GaBiAg2S4 in I-42m, #121 by DFT (PBEsol) => hole mass (harmonic mean over directions) 0.633 m_e
Mg2Hg2S3Se in Cmm2 by GAM => hole mass (harmonic mean over directions) 0.381 m_e, shear modulus (Hill average) 18.12 GPa, Young's modulus (Hill average) 47.91 GPa, Poisson's ratio (Hill average) 0.322, longitudinal speed of sound in a polycrystal 3.754 km/s
lanthanum sulfofluoride in P4/nmm, #129, -0.5% biaxial strain parallel to (001) by mBJ => hole mass (harmonic mean over directions) 1.408 m_e
BiYO2Se in Cmcm, #63 by DFT (r2SCAN) => hole mass (harmonic mean over directions) 0.631 m_e
POF in P21, #4, +3.6% [001] uniaxial strain by DFT-LDA (remark: doubtful: the cell may not be fully relaxed) => hole mass (harmonic mean over directions) 1.261 m_e
Ba4CuAuAs2 in P4/mmm by BEEF-vdW => hole mass (harmonic mean over directions) 0.223 m_e
wurtzite magnesium telluride by DFT-LDA => hole mass (harmonic mean over directions) 0.437 m_e
Cu3Y3SeS5 in P31m, #157 by DFT (PBEsol) => hole mass (harmonic mean over directions) 0.401 m_e
WMoSSe3 in Pm, -0.8% uniaxial strain along [010] by GFN1-xTB (tight binding) (remark: doubtful: it relaxed to a cell whose proportions differ from the given one's by over 8%) => hole mass (harmonic mean over directions) 1.109 m_e, energy relative to the unstrained cell 0.589 meV/atom, uniaxial stress, positive in tension -1.270 GPa
chalcopyrite AGS in I-42d, #122, +1.6% biaxial strain parallel to (100) by SG4 => hole mass (harmonic mean over directions) 0.407 m_e
brookite TiO2 in Pbca by mBJ => hole mass (harmonic mean over directions) 1.855 m_e [expt.: TiO2 (anatase, I41/amd): hole mass 0.8 m_e]
BiIrS in P213, #198 by r²SCAN+D3(BJ)+SOC => hole mass (harmonic mean over directions) 0.385 m_e
GeH3BCl5NSi in P21/m, #11 by rVV10 => hole mass (harmonic mean over directions) 2.370 m_e
VLi3S3Te in R3m, #160 by DFT (r2SCAN) => hole mass (harmonic mean over directions) 1.663 m_e, shear modulus (Hill average) 5.74 GPa, Young's modulus (Hill average) 14.78 GPa, elastic constant C11 20.69 GPa, elastic constant C12 6.98 GPa
scheelite-type SrMoO4 in I41/a, at 16 GPa by vdW-DF2 (remark: doubtful) => hole mass (harmonic mean over directions) 2.308 m_e
Sr4SO3 in P-43m by MS-B86bl (remark: doubtful) => hole mass (harmonic mean over directions) 3.220 m_e